r2SCAN+U gives WFr₃F₇ (space group P4/mbm) a total magnetic moment per atom of 0.18 μB/atom.
r2SCAN meta-GGA gives SnGaLa₄O (space group Cmcm) an ε_1 at 633 nm of 0.55 and an absorptive part ε_2 of the complex permittivity for 633 nm light of 16.
r2SCAN meta-GGA predicts that Ga₅Ru₆Sc (space group Immm) has a plasma frequency of 4.47 eV, a Fermi velocity v_F (rms) of 3.86 ×10⁵ m/s, a ρ_0λ product of 10.5 ×10⁻¹⁶ Ω m², an ω_p,min of 3.86 eV, a highest plasma frequency ω_p in any direction of 4.95 eV and an electrical resistivity times electron mean free path (ρ·λ) for transport along the best axis of 9.07 ×10⁻¹⁶ Ω m².
r2SCAN+rVV10 predicts that IrY₇Se₅ (space group Cmc2₁) has an average Bader charge of Y of 1.61 e, an average Bader charge of Ir of -3.19 e and an average Bader charge of Se of -1.62 e.